DFT results

formula; space group; functional; remark; bulk modulus [GPa]
SnPb6GeSe8; Cm; rVV10; -; 27
VMnFeCo; F-43m; SevenNet-l3i5 (machine-learned potential); -; 149
Zn2GeSi2O8; C2/m; rigid-ion Morse (force field); doubtful: it relaxed to a cell whose proportions differ from the given one's by over 8%; 143
Fe3Co2Ni3; P3m1; MEAM (force field); -; 197
SrTiF6; R-3m; PET-MAD-S 1.6+D3(BJ) (machine-learned potential); -; 69
Ge5SiC; Imm2; MACE-MPA-0 (machine-learned potential); -; 79
CaAl2Te4; I422; DFT-PBEsol; -; 31
Ba2Cu2BiS5; C2/m; DFT-PBEsol; -; 56